First-principles data

[PBE+D3] MgCdZnTe3 [P3m1]: conduction-band effective mass = 0.11 mₑ